Calculated properties

[DFT-HSE06] ZrPdTe4 (space group P2/m): theoretical Eg = 0.00 eV
[HSE06@PBE] tetragonal AIS, -2% equibiaxial strain in (110): theoretical Eg = 1.44 eV; vs expt.: unstrained AgInS2 (chalcopyrite, I-42d): band gap = 1.9 eV
[PBE0] trigonal ordered Sc₀.₅Al₀.₅N (space group P3m1): theoretical Eg = 5.07 eV
[DFT-PBE] HfZr2TiO8 (space group Cmm2), +2.4% biaxial strain in the (001) plane, other dimensions held: theoretical Eg = 2.59 eV
[PBE+D3(BJ)] monoclinic Br₈SbV (space group P2), under biaxial strain of -4.5% in the (010) plane, other dimensions fixed (remark: doubtful: the gap is so narrow that the bands may be crossed or inverted): theoretical Eg = 0.13 eV
[DFT-r2SCAN] tetragonal BaGe₃O₉Sr₂ (space group P4/mmm), constrained to the BaSr₂Sn₃O₉ lattice: theoretical Eg = 0.00 eV
[DFT-PBEsol] monoclinic Cu₅Pt (space group C2/m), +1% [001] uniaxial strain: theoretical Eg = 0.00 eV
[DFT-r2SCAN] cubic KP₄Sc₃V (space group P4̄3m), +2.4% equibiaxial strain in (001): theoretical Eg = 0.00 eV